First-principles data

When chlorine replacing tellurium (ClTe) in Y4As3Te [P63/mmc] (1 out of 6) is calculated with r²SCAN+SOC (remark: doubtful: it includes the strain energy of another functional's geometry), the energy of substitution is 0.2 eV.
We ran r²SCAN on Ba substituting for La in La2Pt3GaSi4 [C222] (1 in 6) and found that its energy of substitution is 1.7 eV.
We ran r²SCAN+D3(BJ)-ATM on Re substituting for Ga in Ga2Te5 [I4/m] (1 in 8) (remark: doubtful: it includes the strain energy of another functional's geometry) and found that its energy of substitution is 3.5 eV.
We ran r²SCAN+D3(BJ)-ATM on scandium replacing hafnium (ScHf) in Hf3La2O9 [I23] (1 out of 6) and found that its energy of substitution is 2.8 eV.
We ran GGA-PBEsol on N substituting for Ge in GeSi5 [Pmn21] (1 in 4) and found that its energy of substitution is 0.9 eV.
We ran HSE on lithium replacing copper (LiCu) (site 2 of 3) in Ga3Cu4MgCa2 [C222] (1 out of 12) and found that its energy of substitution is 0.1 eV.
When phosphorus replacing nitrogen (PN) (site 3 of 3) in Ti6CN5 [P-3m1] (1 out of 20) is calculated with PET-MAD-S 1.6 (machine-learned potential), the energy of substitution is 3.8 eV.
We ran MS-B86bl on selenium replacing phosphorus (SeP) (8-fold site) in Zn4CsP3 [P4/mmm] (1 out of 12) (remark: doubtful: it includes the strain energy of another functional's geometry) and found that its energy of substitution is 0.0 eV.
When zinc replacing aluminum (ZnAl) in L12 Al3Ti [Pm-3m] (1 out of 24) is calculated with r²SCAN, the energy of substitution is -0.1 eV.
We ran SevenNet-0 (machine-learned potential) on germanium replacing antimony (GeSb) (site 2 of 3) in Ga3InAsSb3 [Pm] (1 out of 12) and found that its energy of substitution is 0.3 eV.
We ran SOGGA on aluminum replacing vanadium (Al_V) in orthorhombic VInO4 (1 out of 6) (remark: doubtful: it includes the strain energy of another functional's geometry) and found that its energy of substitution is 4.2 eV.
We ran HSE on bismuth replacing selenium (BiSe) (next to 3 Cd and 1 Zn) in Zn5Cd3S5Se3 [Pm] (1 out of 6) (remark: doubtful: it includes the strain energy of another functional's geometry) and found that its energy of substitution is 3.1 eV.
When Ti substituting for Ga in GaS [R-3m] (1 in 14) is calculated with rVV10, the energy of substitution is 0.2 eV.
When indium replacing lead (InPb) in Pb3Ca5 [P63/mcm] (1 out of 12) is calculated with optB88-vdW (remark: doubtful: it includes the strain energy of another functional's geometry), the energy of substitution is 0.3 eV.
When Ga substituting for Sn in PtAu2Sn3 [R-3c] (1 in 12) is calculated with GGA-PBEsol, the energy of substitution is 0.1 eV.
We ran r²SCAN on palladium replacing platinum (PdPt) in Zn2PtBa2 [C2/m] (1 out of 6) and found that its energy of substitution is 0.6 eV.
When Ca substituting for Sr in SrCuCrAs2 [I-4m2] (1 in 5) is calculated with r²SCAN, the energy of substitution is 0.4 eV.
When zinc replacing silver (Zn_Ag) (site 2 of 4) in VAgO3 [P1] (1 out of 8) is calculated with vdW-DF-cx (remark: doubtful: it includes the strain energy of another functional's geometry), the energy of substitution is -1.1 eV.
We ran PET-OMat-S (machine-learned potential) on cobalt replacing hafnium (CoHf) in δ-HfN (1 out of 16) and found that its energy of substitution is 3.4 eV.
We ran r²SCAN+D4 on gallium replacing mercury (GaHg) in HgSe [P42/mnm] (1 out of 16) (remark: doubtful) and found that its energy of substitution is -0.4 eV.
When thallium replacing indium (TlIn) in InSm3N [Pm-3m] (1 out of 8) is calculated with SevenNet-l3i5 (machine-learned potential), the energy of substitution is 0.3 eV.
When gold replacing silver (AuAg) (10-fold site) in Ga4Ag6Ca [P-6m2] (1 out of 18) is calculated with r²SCAN+rVV10 (remark: doubtful: it includes the strain energy of another functional's geometry), the energy of substitution is -0.6 eV.
We ran GGA-PBEsol on nitrogen replacing oxygen (NO) in BiZn2SbO6 [R-3] (1 out of 18) and found that its energy of substitution is 4.2 eV.
We ran GGA-PBEsol on sodium replacing potassium (NaK) (next to 3 Bi and 6 K) in BiK2Rb [P-6m2] (1 out of 12) and found that its energy of substitution is 0.0 eV.